compound, space group, method, result
tetragonal Mg3NiPd12, P4/mmm, DFT-r2SCAN, PDOS(E_F) of nickel 3d orbitals per eV per atom of Ni 1.61; PDOS(E_F) of palladium 4d orbitals per eV per atom of Pd 1.02
Hg3VTe2F6, C2/m, DFT-HSE06, max. abs. magnetic moment per V atom (within atomic spheres) 0.79 Bohr magnetons